Calculated properties

tetragonal Y2Au3Zn4Al (space group No. 115) by r²SCAN => electric field gradient Vzz at Y 5.47 ×10²¹ V/m², electric field gradient asymmetry η at the yttrium nucleus 0.19, electric field gradient Vzz at Al -1.15 ×10²¹ V/m², electric field gradient asymmetry η at the aluminum nucleus 0.00, absolute value of eQV_zz/h at the aluminum nucleus 4.06 MHz, Al NQR frequency ν_NQR (highest line) 1.22 MHz
Ti3Au2Ga3 (space group Immm) by r²SCAN => shortest Ga–Ga bond length 2.67 Å, shortest Au–Ga distance 2.71 Å, shortest Ti–Au distance 2.73 Å, shortest Ti–Ga distance 2.80 Å
orthorhombic K2ZrTeS2 (space group No. 63) by r2SCAN+rVV10 => b-axis hole mass mh,b 0.44 m_e, effective hole mass along the crystallographic c axis 0.92 m_e, a-axis hole mass mh,a 4.6 m_e
orthorhombic LiAg3F4 (space group No. 31) by r2SCAN + SOC => r²SCAN energy gap with spin-orbit interaction 0.93 eV
BaPtTe (space group P-6m2) by HSE06 => calculated bandgap 0.00 eV
orthorhombic Ba4Y2Fe2O11 (space group No. 26) by r2SCAN+U => magnetic moment per atom 0.00 μ_B/atom
(H3O)Cl·H2O (space group P21/c) by r2SCAN+rVV10 => shortest O–H distance 0.98 Å, shortest H–Cl distance 1.99 Å
tetragonal NbAu4 (space group No. 139) by r²SCAN (remark: metallic, and in good metals electrons carry most of the heat) => bulk-to-shear modulus ratio 5.45, longitudinal speed of sound 3.47 km s⁻¹, shear sound velocity 1.33 km s⁻¹, Debye sound velocity vD 1.51 km s⁻¹, Debye temperature θD 173 K, minimum phonon thermal conductivity 0.51 W m-1 K-1
monoclinic Na3TlBi2Se6 (space group No. 12) by r2SCAN+rVV10 => Se 4p orbital occupancy per atom 4.8, normalized first moment of the occupied Se 4p projected density of states about the VBM -1.81 eV
cubic Cu2AgSn (space group No. 225) by r²SCAN => unscreened free-carrier plasma energy ħω_p 7.49 eV, lowest plasmon excitation energy 12.76 eV, absorptance averaged over the solar spectrum in the opaque limit 32 %, fraction of daylight transmitted by a 10-nm-thick film 17 %, average interband contribution to Im(ε) in the 800–2500 nm range 15
monoclinic BaIr2P2 (space group No. 15) by r²SCAN => average Ba Bader charge 1.33 e, average Ir Bader charge -0.52 e, average P Bader charge -0.15 e
Ba4PtAu (space group P4/mmm) by r²SCAN => free-carrier plasma frequency 2.80 eV, rms Fermi velocity ⟨v_F²⟩^(1/2) 4.59 ×10⁵ m/s, product of resistivity and mean free path 29.8 ×10⁻¹⁶ Ω m², minimum plasma energy ħω_p 2.77 eV, maximum Drude plasma frequency 2.86 eV, resistivity × MFP along the best axis 29.7 ×10⁻¹⁶ Ω m²
rhombohedral Co2ScSbO6 (space group No. 146) by r2SCAN+U => Nv at 300 K 5.6e+20 per cm³, separation of the two highest valence bands in the VBM spin channel 0.00 eV, energy offset to the valence-band maximum of the other spin channel 0.04 eV
Y3GaS2 (space group Immm) by r²SCAN => mean Y Bader volume 15.9 Å3, mean Ga Bader volume 33.0 Å3, mean S Bader volume 27.7 Å3
tetragonal CaAg2SbS4 (space group No. 119) by r²SCAN => calculated bandgap 0.00 eV
SrCa2MgF8 (space group P2/m) by r²SCAN => shortest Mg–F distance 2.08 Å, shortest Ca–F distance 2.29 Å, shortest Sr–F distance 2.39 Å
KTiSn2Cl8 (space group P2/m) by r2SCAN+U+rVV10 => magnetic moment per atom 0.00 μ_B/atom
tetragonal La4RhAg3 (space group No. 123) by r²SCAN => average interband contribution to Im(ε) in the 800–2500 nm range 30
rhombohedral Zr2InS (space group No. 160) by r²SCAN => absolute value of eQV_zz/h at the sulfur nucleus 0.087 MHz, S NQR frequency ν_NQR (highest line) 0.043 MHz
rhombohedral NaTlCl2 (space group No. 166) by r2SCAN+rVV10 => formation energy from the elements -1.65 eV per atom
orthorhombic ZrAgGaAl (space group No. 47) by r²SCAN => worst-axis resistivity scaling figure of merit ρ0 × λ 20.5 ×10⁻¹⁶ Ω m²
RhPt2 (space group P-3m1) by r²SCAN => free-carrier plasma frequency 6.68 eV, rms Fermi velocity ⟨v_F²⟩^(1/2) 4.80 ×10⁵ m/s, product of resistivity and mean free path 6.12 ×10⁻¹⁶ Ω m², minimum plasma energy ħω_p 5.18 eV, maximum Drude plasma frequency 7.31 eV, resistivity × MFP along the best axis 5.08 ×10⁻¹⁶ Ω m²
trigonal NaCaPuBr6 (space group No. 163) by r2SCAN+rVV10 => Pu spin moment magnitude (with SOC) 4.64 μ_B, net spin magnetisation including spin-orbit coupling 4.86 μB per formula unit
C15H10BF2N3O2 (space group P-1) by r2SCAN+rVV10 => mean C Bader volume 10.6 Å3, mean H Bader volume 5.9 Å3, mean B Bader volume 1.2 Å3, mean O Bader volume 16.1 Å3, mean N Bader volume 10.8 Å3, mean F Bader volume 16.4 Å3